DFT results

Crystal, Symmetry, Method, Result
Ca₅GeBi₂, #62, r2SCAN+rVV10, "electron density-of-states effective mass 0.87 m0; N_C (300 K) 2e+19 per cm³; energy separation between the two lowest conduction bands 0.06 eV; hole mass 0.55 m0; m*_DOS,h 1.1 m0; N_v at room temperature 3e+19 per cm³"
C9H16CuN2O7, P-1, r2SCAN+rVV10, "electron density-of-states effective mass 14 m0; N_C (300 K) 1.4e+21 per cm³; energy distance to the next-lowest conduction band with the same spin orientation 0.01 eV; opposite-spin CB edge relative to the overall CB minimum 1.17 eV; hole mass 20 m0; m*_DOS,h 11 m0"
RbAtF, #139, r2SCAN+rVV10, "electron density-of-states effective mass 0.74 m0; N_C (300 K) 1.6e+19 per cm³; energy separation between the two lowest conduction bands 2.50 eV; hole mass 0.87 m0; m*_DOS,h 4.0 m0; N_v at room temperature 2e+20 per cm³"
Mo₂KO₂Cl₇, #15, r2SCAN+U+rVV10, "electron density-of-states effective mass 5.8 m0; N_C (300 K) 3.5e+20 per cm³; energy distance to the next-lowest conduction band with the same spin orientation 0.00 eV; opposite-spin CB edge relative to the overall CB minimum 0.25 eV; hole mass 11 m0; m*_DOS,h 7.5 m0"
VTaO₅, #14, r2SCAN meta-GGA, "electron density-of-states effective mass 0.81 m0; N_C (300 K) 1.8e+19 per cm³; energy separation between the two lowest conduction bands 0.09 eV; hole mass 3.2 m0; m*_DOS,h 5.6 m0; N_v at room temperature 3.3e+20 per cm³"
C10H6Cl4O2P2, P21, r2SCAN+rVV10, "electron density-of-states effective mass 12 m0; N_C (300 K) 1e+21 per cm³; energy separation between the two lowest conduction bands 0.00 eV; hole mass 6.2 m0; m*_DOS,h 8.3 m0; N_v at room temperature 6e+20 per cm³"
BaP₃, #12, r2SCAN meta-GGA, "electron density-of-states effective mass 0.31 m0; N_C (300 K) 4.3e+18 per cm³; energy separation between the two lowest conduction bands 0.48 eV; hole mass 0.34 m0; m*_DOS,h 0.53 m0; N_v at room temperature 9.5e+18 per cm³"
VBeRbSe₃, #63, r2SCAN meta-GGA, "electron density-of-states effective mass 2.8 m0; N_C (300 K) 1.2e+20 per cm³; energy distance to the next-lowest conduction band with the same spin orientation 0.00 eV; hole mass 0.97 m0; m*_DOS,h 2.6 m0; N_v at room temperature 1.1e+20 per cm³"
Pb₂MoP₃O₁₁, #14, r2SCAN+U, "electron density-of-states effective mass 3.9 m0; N_C (300 K) 1.9e+20 per cm³; energy distance to the next-lowest conduction band with the same spin orientation 0.00 eV; hole mass 12 m0; m*_DOS,h 11 m0; N_v at room temperature 9.2e+20 per cm³"
CsCuNpS3, Cmcm, r2SCAN+rVV10, "electron density-of-states effective mass 2.8 m0; N_C (300 K) 1.2e+20 per cm³; energy distance to the next-lowest conduction band with the same spin orientation 0.00 eV; opposite-spin CB edge relative to the overall CB minimum 0.65 eV; hole mass 2.7 m0; m*_DOS,h 3.8 m0"
K4U3NpO12, Im-3m, r2SCAN+U, "electron density-of-states effective mass 13 m0; N_C (300 K) 1.2e+21 per cm³; energy distance to the next-lowest conduction band with the same spin orientation 0.16 eV; m*_DOS,h 18 m0; N_v at room temperature 2e+21 per cm³; separation of the two highest valence bands in the VBM spin channel 0.44 eV"
C₂₄H₂₀I₂N₄O₁₀, #2, r2SCAN+rVV10, "electron density-of-states effective mass 7.1 m0; N_C (300 K) 4.8e+20 per cm³; energy separation between the two lowest conduction bands 0.03 eV; hole mass 1.4 m0; m*_DOS,h 5.9 m0; N_v at room temperature 3.6e+20 per cm³"
GaBa₂AsO, #11, r2SCAN+rVV10, "electron density-of-states effective mass 0.28 m0; N_C (300 K) 3.7e+18 per cm³; energy separation between the two lowest conduction bands 0.71 eV; hole mass 0.55 m0; m*_DOS,h 1.4 m0; N_v at room temperature 4e+19 per cm³"
K3InPu2S6, C2/m, r2SCAN+rVV10, "electron density-of-states effective mass 14 m0; N_C (300 K) 1.3e+21 per cm³; energy distance to the next-lowest conduction band with the same spin orientation 0.00 eV; m*_DOS,h 24 m0; N_v at room temperature 2.9e+21 per cm³; separation of the two highest valence bands in the VBM spin channel 0.00 eV"
MnMg₃O₄, #65, r2SCAN+U, "electron density-of-states effective mass 0.36 m0; N_C (300 K) 5.3e+18 per cm³; energy distance to the next-lowest conduction band with the same spin orientation 1.33 eV; hole mass 2.6 m0; m*_DOS,h 6.6 m0; N_v at room temperature 4.3e+20 per cm³"
fluorite-type MnF₂, -, r2SCAN+U, "electron density-of-states effective mass 0.49 m0; N_C (300 K) 8.5e+18 per cm³; energy distance to the next-lowest conduction band with the same spin orientation 1.52 eV; hole mass 7.0 m0; m*_DOS,h 6.5 m0; N_v at room temperature 4.2e+20 per cm³"